monoclinic AlAsIn3N3 (Cm) (fixed In3AlN3P cell) was studied in r2SCAN, where its softest optical mode frequency at q = 0 (negative if unstable) equals 92.86 cm^-1.
trigonal LiInTe2 (lithium indium telluride) (P-3m1) (at 2 gigapascals) was studied in PBEsol, where its softest optical mode frequency at q = 0 (negative if unstable) equals 94.60 cm^-1.
monoclinic KSeO2F (potassium fluoroselenite) (P21/m) (ε_[100] = -0.8%, uniaxial) was studied in HSE06, where its softest optical mode frequency at q = 0 (negative if unstable) equals 43.47 cm^-1.
La2PtGe (Amm2) was studied in PBEsol, where its softest optical mode frequency at q = 0 (negative if unstable) equals 69.30 cm^-1, its electron-phonon coupling strength λ equals 0.435 and its electronic mean free path ℓ at 300 K equals 4.998 nm.
Within HSE06, rhombohedral F6PbRe (R-3) is found to have a softest optical mode frequency at q = 0 (negative if unstable) of 44.56 cm^-1.
GeBi4Te7 (P-3m1) (-2.4% uniaxial strain along [11-20]) was studied in LDA, where its softest optical mode frequency at q = 0 (negative if unstable) equals 18.62 cm^-1.
monoclinic CaO4Sr (C2) (ε_biax = -1.5% in the (001) plane) was studied in PBEsol, where its softest optical mode frequency at q = 0 (negative if unstable) equals 130.6 cm^-1, its isotropic average of the lattice thermal conductivity tensor at 300 K equals 5.604 W/mK and its isotopically pure lattice thermal conductivity κ_pure at 300 K, averaged over x, y and z equals 5.624 W/mK.
Within HSE06, orthorhombic InN5Sc3Y (Imm2) is found to have a softest optical mode frequency at q = 0 (negative if unstable) of 104.8 cm^-1.